| Crystal | Space group | System | Theory | Remark | Result |
|---|---|---|---|---|---|
| 4H-SiC | P63mc | B on C's site next to interstitial F, 4H polytype, charge +4, Cs symmetry | r2SCAN | - | average B–C bond length (3 bonds of the defect B, 96-site supercell, single k-point) 1.758 angstrom; smallest bond length r(F–Si) at the defect centre (96-site cell, one-point Brillouin-zone sampling) 1.733 angstrom; total spin magnetic moment 0 Bohr magnetons |
| Al2SiO5 on GaN(0001) | - | N atom (bonded to 4 Ga at 1.92 to 2.00 Å; 2.0 Å from the defect's centre; 1.5 Å into the GaN from the interface at the Ga face (0001) of GaN) at a Ga dangling bond (backed by three N) (charge 0; spin moment 1 μB; 0.8 Å into the GaN from the interface at the Ga face (0001) of GaN) in a stack | PBEsol ΔSCF on HSE06 geometries | atoms' shifts narrowly missed their lab check; one small model of the interface; the mean of any spin-split line | N 1s core-level shift (CLS) referenced to the same atom in the defect-free cell 0.02 eV |
| indium zinc oxide (amorphous, 5 In per 1 Zn) | - | H atom (neighbours In at 1.85 Å (which has 3 O); nearest O at 2.65 and 2.69 Å) at an O vacancy holding two H (charge 0; as two H on metals; the missing O was bonded to 3 In; nearest metals In at 1.8 Å, In at 2.3 Å, In at 2.4 Å, In at 3.1 Å and In at 3.3 Å) | HSE06 on r²SCAN geometries | such values missed their lab check, which had only other elements; a learned potential made the glass | nuclear quadrupole coupling constant C_Q of ²H 0.039 MHz; EFG tensor asymmetry 0.28 |
| parallel bilayer of GaSe-type AlSe on PtSe2 in AbC AbbA stacking | - | sites lettered from the bottom, anions in capitals, strained to a common lattice | HSE06-D3(BJ) on r²SCAN+rVV10 geometries | not checked against measurements | electrostatic potential jump from the vacuum below to the vacuum above 187.7 mV |
| amorphous In-Ga-Zn oxide (In:Ga:Zn = 2:1:2) | - | In atom (bonded to 6 O at 2.07 to 2.63 Å), defect-free, quenched sample 6 | LAK on r²SCAN geometries | such values missed their lab check, which had only other elements; a learned potential made the glass | ¹¹⁵In NMR quadrupolar coupling parameter C_Q -106 MHz |
| clean (110) surface of molybdenum | - | one impact of a neutral 50 eV Ar atom, incident along the normal, on a line that passes 0.87 Å from Mo at the top and 0.84 Å from Mo 2.1 Å below the top, slab at 0 K, depths below the host's highest atom, negative above it | r²SCAN molecular dynamics | one trajectory, not a mean | substrate kinetic energy Ek at 143.1 fs 8.80 eV; substrate kinetic energy Ek at 437.1 fs 5.94 eV |
| the reaction Ru(acac)2(CO)2* → Ru(acac)2(CO)* + CO* on Ru(0001) precovered with 5.0 O per nm² | - | 1.59 nm² cell, acac: acetylacetonate | rev-vdW-DF2 | this method missed its lab check on clean surfaces' barriers | Ea from the adsorbed reactant 0.29 eV; ETS(covered) − ETS(clean), both relative to the gas phase 0.50 eV |
| zero-bias MIM junction of FE HfO2(111) (Pca2_1) with Ru(0001) on both sides | - | 6 cation planes thick, hcp Ru strained to fit the film, abrupt single-domain model, polarization counted from cubic fluorite, with 1/2 N added for each outermost cation at its top interface, polarized toward the top interface | r²SCAN+rVV10 | not checked against measurements | out-of-plane electric field in the film (negative when opposite to the polarization) 2.3 MV/cm |